Simulation summary

| formula | space group | system | method | Ga-As bond length (most elongated bond of this type) under a tensile strain of 12.5% [Å] | Ga-As bond length (most elongated bond of this type) under a tensile strain of 14.1% [Å] | Ga-As bond length (most elongated bond of this type) under a tensile strain of 15% [Å] | Ga-As bond length (most elongated bond of this type) under a tensile strain of 15.6% [Å] | Ga-As bond length (most elongated bond of this type) under a tensile strain of 16.2% [Å] | Ga-As bond length (most elongated bond of this type) under a tensile strain of 17.5% [Å] |
|---|---|---|---|---|---|---|---|---|---|
| GaAs | F4̄3m | ordered alloy with Sc substituting for 1 of 8 Ga atoms, cell formula Ga₇ScAs₈, SG F4̄3m, charge 0, tensile axis [111], other σij = 0 | r2SCAN | 2.832 | 2.934 | 3.005 | 3.047 | 3.115 | 3.308 |